Calculations on Hf3ZrO8 in I-42m with r2SCAN, quasi-harmonic to first order yield an αV/3 at 300 K (r2SCAN) of 12.0 ppm/°C, a mean linear CTE (300–1000 K, r2SCAN) of 13.2 ppm/°C, a Grüneisen γ (300 K, r²SCAN) of 2.36 and a r2SCAN thermal pressure coefficient at 300 K of 6.64 MPa/K.

With r2SCAN, quasi-harmonic to first order, we obtain for cubic Tb4PtGa12 in Im-3m an αV/3 at 300 K (r2SCAN) of 14.9 ppm/°C, a mean linear CTE (300–1000 K, r2SCAN) of 15.4 ppm/°C, a Grüneisen γ (300 K, r²SCAN) of 1.82 and a r2SCAN thermal pressure coefficient at 300 K of 3.93 MPa/K.

Calculations on orthorhombic CaB2C16 in Cmmm with r2SCAN, quasi-harmonic to first order yield an αV/3 at 300 K (r2SCAN) of 4.3 ppm/°C, a mean linear CTE (300–1000 K, r2SCAN) of 5.8 ppm/°C, a Grüneisen γ (300 K, r²SCAN) of 0.46 and a r2SCAN thermal pressure coefficient at 300 K of 0.62 MPa/K.

When Al2O3 (phase not stated) is measured, the linear thermal expansion coefficient is 9 10⁻⁶/K (ceramic, 291 to 1255 K). When Al2O3 (α-Al2O3, R-3c) is measured, the Grüneisen parameter is 1.264 (300 K). With r2SCAN, quasi-harmonic to first order, we obtain for trigonal Al2O3 in P-3m1 an αV/3 at 300 K (r2SCAN) of 4.1 ppm/°C, a mean linear CTE (300–1000 K, r2SCAN) of 6.0 ppm/°C, a Grüneisen γ (300 K, r²SCAN) of 0.85 and a r2SCAN thermal pressure coefficient at 300 K of 2.20 MPa/K.

With r2SCAN, quasi-harmonic to first order, we obtain for Hf3TaNi2 in Fd-3m an αV/3 at 300 K (r2SCAN) of 7.5 ppm/°C, a mean linear CTE (300–1000 K, r2SCAN) of 7.9 ppm/°C, a Grüneisen γ (300 K, r²SCAN) of 1.48 and a r2SCAN thermal pressure coefficient at 300 K of 3.52 MPa/K.

With r2SCAN, quasi-harmonic to first order, we obtain for hexagonal Al3BS6 in P6_3 an αV/3 at 300 K (r2SCAN) of 6.1 ppm/°C, a mean linear CTE (300–1000 K, r2SCAN) of 7.1 ppm/°C, a Grüneisen γ (300 K, r²SCAN) of 0.41 and a r2SCAN thermal pressure coefficient at 300 K of 0.58 MPa/K.

Calculations on rhombohedral ZrTi4C5 in R-3m with r2SCAN, quasi-harmonic to first order yield an αV/3 at 300 K (r2SCAN) of 6.4 ppm/°C, a mean linear CTE (300–1000 K, r2SCAN) of 7.9 ppm/°C, a Grüneisen γ (300 K, r²SCAN) of 1.73 and a r2SCAN thermal pressure coefficient at 300 K of 4.73 MPa/K.

Calculations on tetragonal Hf2Ni in I4/mcm with r2SCAN, quasi-harmonic to first order yield an αV/3 at 300 K (r2SCAN) of 10.1 ppm/°C, a mean linear CTE (300–1000 K, r2SCAN) of 10.5 ppm/°C, a Grüneisen γ (300 K, r²SCAN) of 1.76 and a r2SCAN thermal pressure coefficient at 300 K of 4.08 MPa/K.

Calculations on hexagonal Cu6SnSb in P-6m2 with r2SCAN, quasi-harmonic to first order yield an αV/3 at 300 K (r2SCAN) of 21.1 ppm/°C, a Grüneisen γ (300 K, r²SCAN) of 2.48 and a r2SCAN thermal pressure coefficient at 300 K of 6.98 MPa/K.

Experiment gives ZrCu (amorphous) a linear thermal expansion coefficient of 8.2 10⁻⁶/K (298 K, thermoelastic internal friction peak). Calculations on tetragonal ZrCu in P4/nmm with r2SCAN, quasi-harmonic to first order yield an αV/3 at 300 K (r2SCAN) of 9.9 ppm/°C, a mean linear CTE (300–1000 K, r2SCAN) of 10.4 ppm/°C, a Grüneisen γ (300 K, r²SCAN) of 1.54 and a r2SCAN thermal pressure coefficient at 300 K of 3.57 MPa/K.

Calculations on orthorhombic Lu2ZrO5 in Cmc2_1 with r2SCAN, quasi-harmonic to first order yield an αV/3 at 300 K (r2SCAN) of 4.0 ppm/°C, a mean linear CTE (300–1000 K, r2SCAN) of 5.1 ppm/°C, a Grüneisen γ (300 K, r²SCAN) of 0.84, a r2SCAN thermal pressure coefficient at 300 K of 1.84 MPa/K, a r2SCAN lattice thermal expansion coefficient (1/a)(da/dT) at 300 K of 3.9 ppm/°C and an αb (300 K, r2SCAN) of 2.8 ppm/°C.

Calculations on monoclinic Pd16B3 in C2/c with r2SCAN, quasi-harmonic to first order yield an αV/3 at 300 K (r2SCAN) of 11.2 ppm/°C, a mean linear CTE (300–1000 K, r2SCAN) of 11.9 ppm/°C, a Grüneisen γ (300 K, r²SCAN) of 2.09 and a r2SCAN thermal pressure coefficient at 300 K of 5.69 MPa/K.

With r2SCAN, quasi-harmonic to first order, we obtain for rhombohedral ScIr3Si7 in R-3c an αV/3 at 300 K (r2SCAN) of 6.7 ppm/°C, a mean linear CTE (300–1000 K, r2SCAN) of 7.3 ppm/°C, a Grüneisen γ (300 K, r²SCAN) of 1.58 and a r2SCAN thermal pressure coefficient at 300 K of 3.83 MPa/K.

With r2SCAN, quasi-harmonic to first order, we obtain for MnGeO4 in Pmn21 an αV/3 at 300 K (r2SCAN) of 5.1 ppm/°C, a mean linear CTE (300–1000 K, r2SCAN) of 6.8 ppm/°C, a Grüneisen γ (300 K, r²SCAN) of 1.20 and a r2SCAN thermal pressure coefficient at 300 K of 3.68 MPa/K.

With r2SCAN, quasi-harmonic to first order, we obtain for tetragonal Li6BeO4 in P4_2/nmc an αV/3 at 300 K (r2SCAN) of 16.0 ppm/°C, a mean linear CTE (300–1000 K, r2SCAN) of 20.7 ppm/°C, a Grüneisen γ (300 K, r²SCAN) of 1.31 and a r2SCAN thermal pressure coefficient at 300 K of 4.58 MPa/K.

Calculations on cubic Dy8CP6 in Fm-3m with r2SCAN, quasi-harmonic to first order yield an αV/3 at 300 K (r2SCAN) of 8.2 ppm/°C, a mean linear CTE (300–1000 K, r2SCAN) of 8.8 ppm/°C, a Grüneisen γ (300 K, r²SCAN) of 1.29 and a r2SCAN thermal pressure coefficient at 300 K of 2.10 MPa/K.